1. Hf4Fe3Co (Pmmm): SevenNet-l3i5 (machine-learned potential) lowest ω_opt(Γ) (< 0 if imaginary) 59.79 cm^-1
2. Sc6ZrTiO2 (Cm): MACE-MPA-0 (machine-learned potential) lowest ω_opt(Γ) (< 0 if imaginary) 113.6 cm^-1
3. CoPt3 (I4/mmm): DFT-LDA lowest ω_opt(Γ) (< 0 if imaginary) 110.3 cm^-1
4. UIrGa5 (P4/mmm): SevenNet-0 (machine-learned potential) lowest ω_opt(Γ) (< 0 if imaginary) 72.54 cm^-1
5. AuLi4 (I4/m): DFT-LDA lowest ω_opt(Γ) (< 0 if imaginary) 183.8 cm^-1
6. Co5Pd2Ni5 (C2/m): EAM (force field) lowest ω_opt(Γ) (< 0 if imaginary) 121.9 cm^-1
7. Au2CuIn (I4/mmm): DFT (PBEsol) lowest ω_opt(Γ) (< 0 if imaginary) 66.06 cm^-1
8. Mg4Te2I3Br (Cm): rVV10 lowest ω_opt(Γ) (< 0 if imaginary) 45.67 cm^-1
9. ZrTaFe2Ir2Ga2 (P-4m2): MACE-MPA-0 (machine-learned potential) lowest ω_opt(Γ) (< 0 if imaginary) 78.91 cm^-1
10. PtGe3S4 (Pmmm): MACE-MPA-0 (machine-learned potential) lowest ω_opt(Γ) (< 0 if imaginary) -123.5 cm^-1
11. Ca2MgCu2 (Immm): r2SCAN meta-GGA lowest ω_opt(Γ) (< 0 if imaginary) 105.1 cm^-1
12. MgAl2GeN4 (I-42m): SG4 lowest ω_opt(Γ) (< 0 if imaginary) 278.5 cm^-1, relative permittivity ε_r (electronic contribution, averaged over directions) 4.919, orientationally averaged refractive index in the long-wavelength limit 2.218, double refraction (n_e − n_o) 0.051
13. Hf4Fe3Zn (P4/mmm): SevenNet-l3i5 (machine-learned potential) lowest ω_opt(Γ) (< 0 if imaginary) 29.75 cm^-1
14. gamma-trilithium phosphate, (010) plane strained biaxially by +3%, remaining dimensions unchanged: PET-OMAD-S (machine-learned potential) lowest ω_opt(Γ) (< 0 if imaginary) 85.22 cm^-1
15. V8Ge (I4/mmm): DFT (PBEsol) lowest ω_opt(Γ) (< 0 if imaginary) 103.0 cm^-1
16. plutonium(III) oxysulfide (P-3m1), uniaxial [0001] strain of +0.8%: MACE-MPA-0 (machine-learned potential) lowest ω_opt(Γ) (< 0 if imaginary) 71.31 cm^-1